DFT results

compound	case	method	remark	result
the reaction HF* → F* + H* on Mo(110) precovered with 10.7 F per nm²	1.12 nm² cell	harmonic transition-state theory on RPBE//rev-vdW-DF2	an adsorbed state may be short-lived; the layer has a lower arrangement that the search missed; the layer rearranges into a higher form than its reference, and a lower one may exist	log10 of the rate constant of the forward reaction in s⁻¹ at 200 °C 9.5; log10 of the rate constant of the forward reaction in s⁻¹ at 300 °C 10.2; log10 of the rate constant of the forward reaction in s⁻¹ at 400 °C 10.7
an isolated pair of neutral Cu and Ag atoms	lowest electronic state found, classical scattering by the repulsive part of the potential, by centre-of-mass energy	scalar-relativistic PBE0	not checked against measurements	momentum-transfer cross section at 100 eV 4.26 Å²; momentum-transfer cross section at 300 eV 2.67 Å²; momentum-transfer cross section at 1000 eV 1.45 Å²; momentum-transfer cross section at 3000 eV 0.787 Å²